Calculated properties

With LAK on r2SCAN geometries, we obtain for a Zn atom (bonded to 4 O at 1.87 to 2.12 Å) in amorphous indium gallium zinc oxide with an atomic ratio of In:Ga:Zn = 2:2:1 (defect-free, quenched sample 7) (remark: such values missed their lab check; a learned potential made the glass) a ⁶⁷Zn C_Q of 28.2 MHz. Calculations on an O atom (bonded to 4 In; to 3 In without the defect; 3.02 Å from the defect) at interstitial H (charge -1; as H on metal; nearest metals In at 1.9 Å, In at 2.0 Å, In at 2.9 Å, In at 3.1 Å and In at 3.1 Å) in In2O3 (amorphous) with HSE06 on r2SCAN geometries (remark: such values missed their lab check; a learned potential made the glass; usually not the lowest form at this charge) yield a ¹⁷O quadrupolar coupling constant C_Q of -2.87 MHz. Calculations on the C interstitial near the SiO2/4H-SiC(1-100) interface (1.1 Å into the amorphous SiO2 from interface 1, bonded to 1 C + 1 O at charge +2, bonded to 1 O + 2 Si at charge -2) with HISS (remark: one site in one model; includes a wider rearrangement of the stack; the defect moves or rebonds away from this site; the same calculation in HSE06 missed its lab check) yield a Fermi level above the 4H-SiC VBM at which charge states +2 and +1 have equal formation energy of 1.32 eV. Calculations on m-phase HfO2 (P21/c) with a titanium content of 6.25% of all cations (clamped to the polar phase's (001) plane at -2% biaxial strain, in its own lowest orientation, one quasi-random Hf30Ti2O64 cell) with DFT (LDA) (remark: not checked against measurements) yield a short lattice constant of the pseudocubic cell of 4.859 Å, a median of the three pseudocubic lattice parameters of 5.067 Å and a largest pseudocubic lattice parameter of 5.276 Å.